HSE predicts that a substitutional Mn impurity at the Sn site in rutile tin(IV) oxide (lowest-energy configuration for each charge state) (remark: the supercell may bias an open shell's anisotropy; a doubtful electronic state; not checked against measurements) has a change in charged-state formation energy at EF = VBM, q = -1, hydrostatic ΔV/V = -1.5% of -56 meV, a change in charged-state formation energy at EF = VBM, q = -1, hydrostatic ΔV/V = +1.5% of 14 meV, a formation enthalpy change of the defect in charge state -1 with -2% equibiaxial strain in the (001) plane, Fermi energy at the valence-band edge of -147 meV, a formation enthalpy change of the defect in charge state -1 with +2% equibiaxial strain in the (001) plane, Fermi energy at the valence-band edge of -123 meV, a change in defect formation energy at -1% strain under uniaxial stress along [100], charge state -1, Fermi level at the VBM of -4 meV and a change in defect formation energy at +1% strain under uniaxial stress along [100], charge state -1, Fermi level at the VBM of -11 meV. HSE gives a vacancy of Ga in InGaZnO4 (P2/m) (with its cations ordered, in its lowest form at each charge) (remark: not checked against measurements) a change in charged-state formation energy at EF = VBM, q = -3, hydrostatic ΔV/V = -1.5% of 66 meV, a change in charged-state formation energy at EF = VBM, q = -3, hydrostatic ΔV/V = +1.5% of -101 meV, a formation enthalpy change of the defect in charge state -3 with -2% equibiaxial strain in the (001) plane, Fermi energy at the valence-band edge of 482 meV, a formation enthalpy change of the defect in charge state -3 with +2% equibiaxial strain in the (001) plane, Fermi energy at the valence-band edge of -607 meV, a change in defect formation energy at -1% strain under uniaxial stress along [100], charge state -3, Fermi level at the VBM of 45 meV and a change in defect formation energy at +1% strain under uniaxial stress along [100], charge state -3, Fermi level at the VBM of -55 meV. HSE predicts that a substitutional Zr impurity at the Ga site in monoclinic gallium sesquioxide (lowest-energy configuration for each charge state) (remark: not checked against measurements) has a change in charged-state formation energy at EF = VBM, q = +1, hydrostatic ΔV/V = -1.5% of 143 meV, a change in charged-state formation energy at EF = VBM, q = +1, hydrostatic ΔV/V = +1.5% of -139 meV, a formation enthalpy change of the defect in charge state +1 with -2% equibiaxial strain in the (001) plane, Fermi energy at the valence-band edge of 269 meV, a formation enthalpy change of the defect in charge state +1 with +2% equibiaxial strain in the (001) plane, Fermi energy at the valence-band edge of -171 meV, a change in defect formation energy at -1% strain under uniaxial stress along [100], charge state +1, Fermi level at the VBM of 22 meV and a change in defect formation energy at +1% strain under uniaxial stress along [100], charge state +1, Fermi level at the VBM of -20 meV. HSE predicts that an O self-interstitial in ZnO (zinc monoxide) (lowest-energy configuration for each charge state) (remark: not checked against measurements) has a change in charged-state formation energy at EF = VBM, q = +1, hydrostatic ΔV/V = -1.5% of 199 meV, a change in charged-state formation energy at EF = VBM, q = +1, hydrostatic ΔV/V = +1.5% of -193 meV, a formation enthalpy change of the defect in charge state +1 with -2% equibiaxial strain in the (001) plane, Fermi energy at the valence-band edge of 314 meV, a formation enthalpy change of the defect in charge state +1 with +2% equibiaxial strain in the (001) plane, Fermi energy at the valence-band edge of -328 meV, an E_form(ε = -1%) − E_form(ε = 0), uniaxial σ ∥ [100], q = +1, EF = EV, lowest-energy orientation of 46 meV and an E_form(ε = +1%) − E_form(ε = 0), uniaxial σ ∥ [100], q = +1, EF = EV, lowest-energy orientation of -51 meV. HSE gives a defect pair of the O interstitial and the N interstitial in Si (elemental silicon) (lowest-energy configuration for each charge state) a change in charged-state formation energy at EF = VBM, q = -1, hydrostatic ΔV/V = -1.5% of 110 meV, a change in charged-state formation energy at EF = VBM, q = -1, hydrostatic ΔV/V = +1.5% of -109 meV, an E_form(ε = -1%) − E_form(ε = 0), uniaxial σ ∥ [110], q = -1, EF = EV, lowest-energy orientation of -144 meV and an E_form(ε = +1%) − E_form(ε = 0), uniaxial σ ∥ [110], q = -1, EF = EV, lowest-energy orientation of -188 meV. HSE gives a defect pair of a B substitutional and an Al substitutional in cubic diamond (carbon) (lowest-energy configuration for each charge state) a change in charged-state formation energy at EF = VBM, q = +1, hydrostatic ΔV/V = -1.5% of 459 meV, a change in charged-state formation energy at EF = VBM, q = +1, hydrostatic ΔV/V = +1.5% of -454 meV and a formation energy shift for q = +1 at EF = EV under -2% in-plane biaxial strain on (001), energetically preferred orientation of 1049 meV. GGA-PBEsol predicts that a substitutional Co impurity at the Ti site in B1 titanium(IV) carbide (remark: not checked against measurements) has a formation energy relative to the unstrained crystal at -1.5% hydrostatic volume strain of -98 meV, a formation energy relative to the unstrained crystal at +1.5% hydrostatic volume strain of 93 meV, a change in defect formation energy at -2% biaxial strain in the (001) plane of -223 meV, a change in defect formation energy at +2% biaxial strain in the (001) plane of 175 meV, a ΔE^f (σ ∥ [100], ε = -1%) of -43 meV and a ΔE^f (σ ∥ [100], ε = +1%) of 38 meV. HSE gives the Mn interstitial in Ge (germanium) (lowest-energy configuration for each charge state) a change in charged-state formation energy at EF = VBM, q = +1, hydrostatic ΔV/V = -1.5% of 84 meV, a change in charged-state formation energy at EF = VBM, q = +1, hydrostatic ΔV/V = +1.5% of -82 meV, a formation energy shift for q = +1 at EF = EV under -2% in-plane biaxial strain on (001), energetically preferred orientation of 217 meV, a formation energy shift for q = +1 at EF = EV under +2% in-plane biaxial strain on (001), energetically preferred orientation of 4 meV, an E_form(ε = -1%) − E_form(ε = 0), uniaxial σ ∥ [110], q = +1, EF = EV, lowest-energy orientation of 92 meV and an E_form(ε = +1%) − E_form(ε = 0), uniaxial σ ∥ [110], q = +1, EF = EV, lowest-energy orientation of -1 meV. HSE predicts that the Pt interstitial in α-aluminum(III) oxide (R3̄c) (lowest-energy configuration for each charge state) (remark: not checked against measurements) has a change in charged-state formation energy at EF = VBM, q = +2, hydrostatic ΔV/V = -1.5% of 510 meV, a change in charged-state formation energy at EF = VBM, q = +2, hydrostatic ΔV/V = +1.5% of -497 meV, a formation enthalpy change of the defect in charge state +2 with -2% equibiaxial strain in the (001) plane, Fermi energy at the valence-band edge of 937 meV, a formation enthalpy change of the defect in charge state +2 with +2% equibiaxial strain in the (001) plane, Fermi energy at the valence-band edge of -499 meV, an E_form(ε = -1%) − E_form(ε = 0), uniaxial σ ∥ [100], q = +2, EF = EV, lowest-energy orientation of 119 meV and an E_form(ε = +1%) − E_form(ε = 0), uniaxial σ ∥ [100], q = +2, EF = EV, lowest-energy orientation of -147 meV. GGA-PBEsol gives a Nb substitutional in Ru (elemental ruthenium) (remark: this method missed its lab check) a formation energy relative to the unstrained crystal at -1.5% hydrostatic volume strain of 125 meV, a formation energy relative to the unstrained crystal at +1.5% hydrostatic volume strain of -122 meV, a change in defect formation energy at -2% biaxial strain in the (001) plane of 213 meV, a change in defect formation energy at +2% biaxial strain in the (001) plane of -201 meV, a ΔE^f (σ ∥ [100], ε = -1%) of 37 meV and a ΔE^f (σ ∥ [100], ε = +1%) of -38 meV. HSE predicts that a defect pair of a substitutional O impurity at the N site and a substitutional Li impurity at the Ga site in GaN (gallium mononitride) (lowest-energy configuration for each charge state) (remark: not checked against measurements) has a change in charged-state formation energy at EF = VBM, q = +1, hydrostatic ΔV/V = -1.5% of 55 meV, a change in charged-state formation energy at EF = VBM, q = +1, hydrostatic ΔV/V = +1.5% of -66 meV, a formation enthalpy change of the defect in charge state +1 with -2% equibiaxial strain in the (001) plane, Fermi energy at the valence-band edge of 186 meV, a formation enthalpy change of the defect in charge state +1 with +2% equibiaxial strain in the (001) plane, Fermi energy at the valence-band edge of -134 meV, an E_form(ε = -1%) − E_form(ε = 0), uniaxial σ ∥ [100], q = +1, EF = EV, lowest-energy orientation of 41 meV and an E_form(ε = +1%) − E_form(ε = 0), uniaxial σ ∥ [100], q = +1, EF = EV, lowest-energy orientation of -26 meV. HSE predicts that B on Si's site next to interstitial H in β-Si3N4 (P63/m) (in its lowest form at each charge) (remark: the pair may not be bound; not checked against measurements) has a change in charged-state formation energy at EF = VBM, q = -2, hydrostatic ΔV/V = -1.5% of -17 meV, a change in charged-state formation energy at EF = VBM, q = -2, hydrostatic ΔV/V = +1.5% of 2 meV, a formation enthalpy change of the defect in charge state -2 with -2% equibiaxial strain in the (001) plane, Fermi energy at the valence-band edge of 110 meV, a formation enthalpy change of the defect in charge state -2 with +2% equibiaxial strain in the (001) plane, Fermi energy at the valence-band edge of -241 meV, an E_form(ε = -1%) − E_form(ε = 0), uniaxial σ ∥ [100], q = -2, EF = EV, lowest-energy orientation of -10 meV and an E_form(ε = +1%) − E_form(ε = 0), uniaxial σ ∥ [100], q = -2, EF = EV, lowest-energy orientation of -84 meV. HSE gives a substitutional Sn impurity at the Y site in cubic yttrium sesquioxide (Ia3̄) (lowest-energy configuration for each charge state) (remark: not checked against measurements) a change in charged-state formation energy at EF = VBM, q = -1, hydrostatic ΔV/V = -1.5% of 108 meV, a change in charged-state formation energy at EF = VBM, q = -1, hydrostatic ΔV/V = +1.5% of -112 meV, a formation energy shift for q = -1 at EF = EV under -2% in-plane biaxial strain on (001), energetically preferred orientation of 93 meV, a formation energy shift for q = -1 at EF = EV under +2% in-plane biaxial strain on (001), energetically preferred orientation of -238 meV, an E_form(ε = -1%) − E_form(ε = 0), uniaxial σ ∥ [110], q = -1, EF = EV, lowest-energy orientation of 19 meV and an E_form(ε = +1%) − E_form(ε = 0), uniaxial σ ∥ [110], q = -1, EF = EV, lowest-energy orientation of -45 meV. HSE gives N on P's site next to interstitial H in zinc-blende GaP (F-43m) (in its lowest form at each charge) (remark: not checked against measurements) a change in charged-state formation energy at EF = VBM, q = +1, hydrostatic ΔV/V = -1.5% of -42 meV, a change in charged-state formation energy at EF = VBM, q = +1, hydrostatic ΔV/V = +1.5% of 38 meV, a formation energy shift for q = +1 at EF = EV under -2% in-plane biaxial strain on (001), energetically preferred orientation of -4 meV, a formation energy shift for q = +1 at EF = EV under +2% in-plane biaxial strain on (001), energetically preferred orientation of 176 meV, an E_form(ε = -1%) − E_form(ε = 0), uniaxial σ ∥ [110], q = +1, EF = EV, lowest-energy orientation of 7 meV and an E_form(ε = +1%) − E_form(ε = 0), uniaxial σ ∥ [110], q = +1, EF = EV, lowest-energy orientation of 6 meV. HSE predicts that a substitutional Br impurity at the O site in bixbyite diindium trioxide (Ia3̄) (lowest-energy configuration for each charge state) (remark: not checked against measurements) has a change in charged-state formation energy at EF = VBM, q = +1, hydrostatic ΔV/V = -1.5% of 263 meV, a change in charged-state formation energy at EF = VBM, q = +1, hydrostatic ΔV/V = +1.5% of -257 meV, a formation energy shift for q = +1 at EF = EV under -2% in-plane biaxial strain on (001), energetically preferred orientation of 302 meV, a formation energy shift for q = +1 at EF = EV under +2% in-plane biaxial strain on (001), energetically preferred orientation of -389 meV, an E_form(ε = -1%) − E_form(ε = 0), uniaxial σ ∥ [110], q = +1, EF = EV, lowest-energy orientation of 1 meV and an E_form(ε = +1%) − E_form(ε = 0), uniaxial σ ∥ [110], q = +1, EF = EV, lowest-energy orientation of -131 meV. HSE predicts that a defect pair of the H interstitial and a N monovacancy in cubic boron nitride (lowest-energy configuration for each charge state) (remark: not checked against measurements) has a ΔE^f (q = 0, hydrostatic, ΔV/V0 = -1.5%) of 49 meV, a ΔE^f (q = 0, hydrostatic, ΔV/V0 = +1.5%) of -57 meV, a formation energy relative to the unstrained crystal at +2% biaxial strain in the (001) plane, most stable orientation, defect charge 0 of -181 meV, a formation energy at -1% strain under [110] uniaxial stress relative to the unstrained crystal, charge state 0, energetically most favourable orientation of -90 meV and a formation energy at +1% strain under [110] uniaxial stress relative to the unstrained crystal, charge state 0, energetically most favourable orientation of -140 meV. HSE gives Al on Hf's site next to N on O's site in HfZrO4 (Pc) (an ordered alloy, in its lowest form at each charge) (remark: the pair may not be bound; not checked against measurements) a change in charged-state formation energy at EF = VBM, q = -2, hydrostatic ΔV/V = -1.5% of 7 meV, a change in charged-state formation energy at EF = VBM, q = -2, hydrostatic ΔV/V = +1.5% of -6 meV, a formation enthalpy change of the defect in charge state -2 with -2% equibiaxial strain in the (001) plane, Fermi energy at the valence-band edge of -134 meV, a change in defect formation energy at -1% strain under uniaxial stress along [100], charge state -2, Fermi level at the VBM of -50 meV and a change in defect formation energy at +1% strain under uniaxial stress along [100], charge state -2, Fermi level at the VBM of 35 meV. HSE gives the H interstitial in cubic boron monoarsenide (lowest-energy configuration for each charge state) (remark: not checked against measurements) a ΔE^f (q = 0, hydrostatic, ΔV/V0 = -1.5%) of 119 meV, a ΔE^f (q = 0, hydrostatic, ΔV/V0 = +1.5%) of -117 meV, a formation energy relative to the unstrained crystal at -2% biaxial strain in the (001) plane, most stable orientation, defect charge 0 of 226 meV, a formation energy relative to the unstrained crystal at +2% biaxial strain in the (001) plane, most stable orientation, defect charge 0 of -251 meV, a formation energy at -1% strain under [110] uniaxial stress relative to the unstrained crystal, charge state 0, energetically most favourable orientation of 10 meV and a formation energy at +1% strain under [110] uniaxial stress relative to the unstrained crystal, charge state 0, energetically most favourable orientation of -111 meV. HSE gives a substitutional B impurity at the Mg site in MgO (magnesium monoxide) (lowest-energy configuration for each charge state) (remark: not checked against measurements) a change in charged-state formation energy at EF = VBM, q = -1, hydrostatic ΔV/V = -1.5% of 167 meV, a change in charged-state formation energy at EF = VBM, q = -1, hydrostatic ΔV/V = +1.5% of -170 meV, a formation energy shift for q = -1 at EF = EV under -2% in-plane biaxial strain on (001), energetically preferred orientation of 142 meV, a formation energy shift for q = -1 at EF = EV under +2% in-plane biaxial strain on (001), energetically preferred orientation of -547 meV, an E_form(ε = -1%) − E_form(ε = 0), uniaxial σ ∥ [110], q = -1, EF = EV, lowest-energy orientation of 12 meV and an E_form(ε = +1%) − E_form(ε = 0), uniaxial σ ∥ [110], q = -1, EF = EV, lowest-energy orientation of -171 meV. HSE gives a substitutional Cu impurity at the Si site in 4H-carborundum (P6₃mc) (lowest-energy configuration for each charge state) (remark: a doubtful electronic state; not checked against measurements) a change in charged-state formation energy at EF = VBM, q = -2, hydrostatic ΔV/V = -1.5% of 104 meV, a change in charged-state formation energy at EF = VBM, q = -2, hydrostatic ΔV/V = +1.5% of -104 meV, a formation enthalpy change of the defect in charge state -2 with -2% equibiaxial strain in the (001) plane, Fermi energy at the valence-band edge of 17 meV, an E_form(ε = -1%) − E_form(ε = 0), uniaxial σ ∥ [100], q = -2, EF = EV, lowest-energy orientation of -138 meV and an E_form(ε = +1%) − E_form(ε = 0), uniaxial σ ∥ [100], q = -2, EF = EV, lowest-energy orientation of -155 meV. HSE predicts that a defect pair of a substitutional B impurity at the Al site and a substitutional B impurity at the Al site in AlN (aluminium nitride) (lowest-energy configuration for each charge state) (remark: the pair may not be bound; not checked against measurements) has a ΔE^f (q = 0, hydrostatic, ΔV/V0 = -1.5%) of -413 meV, a ΔE^f (q = 0, hydrostatic, ΔV/V0 = +1.5%) of 400 meV, a formation energy at -2% (001) biaxial strain relative to the unstrained crystal, q = 0 of -860 meV, a formation energy at +2% (001) biaxial strain relative to the unstrained crystal, q = 0 of 778 meV, a formation energy at -1% strain under [100] uniaxial stress relative to the unstrained crystal, charge state 0, energetically most favourable orientation of -148 meV and a formation energy at +1% strain under [100] uniaxial stress relative to the unstrained crystal, charge state 0, energetically most favourable orientation of 142 meV. HSE gives a defect pair of the H interstitial and a substitutional O impurity at the As site in GaAs (gallium monoarsenide) (lowest-energy configuration for each charge state) a change in charged-state formation energy at EF = VBM, q = +2, hydrostatic ΔV/V = -1.5% of 68 meV, a change in charged-state formation energy at EF = VBM, q = +2, hydrostatic ΔV/V = +1.5% of -71 meV, a formation energy shift for q = +2 at EF = EV under -2% in-plane biaxial strain on (001), energetically preferred orientation of 125 meV, a formation energy shift for q = +2 at EF = EV under +2% in-plane biaxial strain on (001), energetically preferred orientation of 90 meV, an E_form(ε = -1%) − E_form(ε = 0), uniaxial σ ∥ [110], q = +2, EF = EV, lowest-energy orientation of 77 meV and an E_form(ε = +1%) − E_form(ε = 0), uniaxial σ ∥ [110], q = +2, EF = EV, lowest-energy orientation of 24 meV. HSE gives an oxygen divacancy in baddeleyite-type hafnium(IV) oxide (lowest-energy configuration for each charge state) (remark: the pair may not be bound; not checked against measurements) a change in charged-state formation energy at EF = VBM, q = +2, hydrostatic ΔV/V = -1.5% of -27 meV, a change in charged-state formation energy at EF = VBM, q = +2, hydrostatic ΔV/V = +1.5% of -16 meV, a formation enthalpy change of the defect in charge state +2 with -2% equibiaxial strain in the (001) plane, Fermi energy at the valence-band edge of -191 meV, a formation enthalpy change of the defect in charge state +2 with +2% equibiaxial strain in the (001) plane, Fermi energy at the valence-band edge of -43 meV, a change in defect formation energy at -1% strain under uniaxial stress along [100], charge state +2, Fermi level at the VBM of -42 meV and a change in defect formation energy at +1% strain under uniaxial stress along [100], charge state +2, Fermi level at the VBM of 30 meV. HSE predicts that a defect pair of an O monovacancy and a substitutional As impurity at the Si site in alpha-quartz silicon(IV) oxide (lowest-energy configuration for each charge state) (remark: the supercell may bias an open shell's anisotropy; not checked against measurements) has a ΔE^f (q = 0, hydrostatic, ΔV/V0 = -1.5%) of -6 meV, a ΔE^f (q = 0, hydrostatic, ΔV/V0 = +1.5%) of 5 meV, a formation energy at -2% (001) biaxial strain relative to the unstrained crystal, q = 0 of -36 meV, a formation energy at -1% strain under [100] uniaxial stress relative to the unstrained crystal, charge state 0, energetically most favourable orientation of -15 meV and a formation energy at +1% strain under [100] uniaxial stress relative to the unstrained crystal, charge state 0, energetically most favourable orientation of -1 meV.